## HfTi<sub>3</sub>N<sub>4</sub> (Cmmm, No. 65), substitutional oxygen on the nitrogen site (O<sub>N</sub>) (next to 1 Hf and 5 Ti), 25% O
revPBE+SOC results
density of states N(E) averaged over approximately E<sub>F</sub> ± 0.4 eV: 0.379 states/eV per atom

## BaSrZrTiO<sub>6</sub> (Pmmm, No. 47)
DFT-PBE results
average electron effective mass: 0.64 m_e